Calculated properties

r2SCAN+D4 gives the point defect C_N (site 1 of 3) in BaSi6N8 (Imm2) (6.25% C) a net spin moment of the cell of 1 μB and a largest spin moment on one atom of 0.334 μB.

PBEsol predicts that the neutral point defect Va_N (site 2 of 8) in Mg3ZnSi4N8 (P1) (32-atom cell) has a net spin moment of the cell of 1 μB and a largest spin moment on one atom of 0.068 μB.